At the r2SCAN meta-GGA level, trigonal BaPBiO₆ (P312) shows an electron effective mass of 0.51 m_e.
At the GLLB-SC level, rhombohedral Tl₃PS₃ (R3m) shows an electron effective mass of 0.60 m_e.
According to GGA-PBEsol, tetragonal Pb₃Hf₂O₇ (I4/mmm) has an electron effective mass of 0.39 m_e.
At the LDA+U level, orthorhombic ZnLi₂SiS₄ (Pmn2₁) shows an electron effective mass of 0.30 m_e.
At the mBEEF level, orthorhombic Ba₃CaTe₄ (Cmmm) (remark: doubtful) shows an electron effective mass of 0.42 m_e.
According to HSE06+D3(BJ), MgSnS3 (R-3) has an electron effective mass of 0.64 m_e.
According to TASK, rhombohedral Ba₂TiSnS₆ (R3̄) has an electron effective mass of 0.95 m_e.
According to GGA-PBEsol, tetragonal Rb₂SeO₂F₄ (I4/mmm) has an electron effective mass of 1.05 m_e.
According to r2SCAN meta-GGA, NbRuAs (F-43m) has an electron effective mass of 0.30 m_e.
According to GGA-PBEsol, trigonal MgCdHg₂S₄ (P3m1) has an electron effective mass of 0.06 m_e.
At the GGA-PBEsol level, trigonal RbNaTeCl₆ (P312) shows an electron effective mass of 1.66 m_e.
At the v2-sregTM level, RbK2AgO2 (I4/mmm) shows an electron effective mass of 0.88 m_e.
According to r²SCAN+D3(BJ)-ATM+SOC, monoclinic CuAlTe₂ (copper aluminum ditelluride) (Pm) (remark: doubtful) has an electron effective mass of 0.54 m_e.
According to r2SCAN meta-GGA, orthorhombic Ba₂AlInO₅ (Fmm2) has an electron effective mass of 0.48 m_e.
According to r2SCAN meta-GGA, orthorhombic KNa₂AuSe₂ (Pnnm) has an electron effective mass of 0.86 m_e.
According to AM05, monoclinic LaY₃O₈ (Cm) has an electron effective mass of 0.65 m_e.
According to LDA+U+SOC, tetragonal Cs₂SrMnI₂Br₄ (I4/mmm) has an electron effective mass of 0.27 m_e.
According to r2SCAN meta-GGA, LiInTe2 (P-3m1) has an electron effective mass of 0.25 m_e.
At the TASK level, orthorhombic AuAlS₂ (Pccm) shows an electron effective mass of 0.37 m_e.
At the DFT-LDA level, tetragonal Al₂CS (P4̄m2) shows an electron effective mass of 0.27 m_e.
According to HSE06 hybrid DFT, triclinic BaB₂ZrS₃O₃ (P1) has an electron effective mass of 2.08 m_e.
At the GGA-PBEsol level, rhombohedral GaAl₂B₂As₅ (R3m) shows an electron effective mass of 0.11 m_e.
At the r2SCAN meta-GGA level, trigonal Sc₂GaAlN₄ (P3m1) shows an electron effective mass of 0.30 m_e.
At the MS2 level, cubic TiRhAs (F4̄3m) shows an electron effective mass of 0.62 m_e.